Calculated properties

Compound  Functional  Remark  Shortest distance to an Pt atom at the transition state of the lowest-barrier hop [Å]  Height above the topmost atom of the clean surface at the saddle point of the lowest-barrier hop [Å]  q_Bader at the saddle point of the easiest hop [e]  Absolute Hirshfeld spin moment of the adatom at the saddle point of the easiest hop [μB]
single Ag adatom on the Pt(111) surface  r2SCAN+rVV10  the program warned about an electronic state  2.64  2.16  0.34  0.00